First-principles data

| formula | space group | system | method | result | observed |
|---|---|---|---|---|---|
| MgZn6O7 | Imm2 | neutral O vacancy (site 1 of 4), 28-atom cell, from the pure elements | SevenNet-0 (machine-learned potential) | E_f 5.41 eV | - |
| Mo₂WSe₃Te₃ | - | neutral Te_Se defect (next to 3 Mo) in a sheet, 27-atom supercell | r²SCAN | calculated largest Eg near the Fermi energy 1.331 eV; calculated energy gap between occupied and unoccupied states 1.331 eV | - |
| cerium titanium oxide (CeTi₂O₆) | P-31m | (10-11) face, 13.0 Å thick | HSE | calculated energy band gap 3.47 eV | bulk CeTi2O6 (C2/m): band gap 2.7 eV |
| intermetallic CoAuSn₄ | P4/mmm | - | r²SCAN | electronic DOS in a window of about ±0.2 eV centered on the Fermi energy 0.436 states/eV per atom | - |